crystal, symmetry, theory, average Al-site bond length (6 nearest neighbors) [Å]
GaAlO₃, C2/c, HSE06, 1.918
NbTaAl₂O₈, P2, r2SCAN, 1.914
Al₃InSTe₅, Cm, r2SCAN+rVV10, 2.974
BaSrAl2F10, C2, HSE06, 1.837